First-principles data

Q: What does PBEsol give for the band of the rock of CH3 bonded to N (mixed with the rock of CH3 bonded to C; the higher in wavenumber of 2 such; 2 modes per cell) at the reacting site before the step O-H* + (O)2Hf(NEtMe)2* → (O)3Hf(NEtMe)* + HNEtMe (earlier: Hf(NEtMe)4 binds at O-H and loses NEtMe as HNEtMe, then the grafted group loses NEtMe as HNEtMe to another O-H) on amorphous SiO2 with 4.1 OH/nm² (cell area 1.5 nm²) (remark: such values missed their lab check in r2SCAN+rVV10; one small patch, and a learned potential made the glass)?
A: The intensity-weighted average harmonic wavenumber is 1197 cm⁻¹.